Calculated properties

formula  method  remark  r(C···F) of the scissile bond in the transition structure [angstrom]  magnitude of the imaginary frequency at the transition state in the rigid-slab approximation [cm^-1]  Bader charge on the adsorbate in the transition state (net) [e]  E_ZPE(TS) − E_ZPE(IS) [eV]
surface reaction CF(a) → C(a) + F(a) on the Cu(111) facet  rev-vdW-DF2  -  2.08  215  -1.05  -0.05
surface decomposition of CCCC(CF)O* to CCCC(C)O* + F* on the Al termination of θ-CuAl2(001)  rev-vdW-DF2  the surface itself rearranges  1.82  249  -4.10  -0.04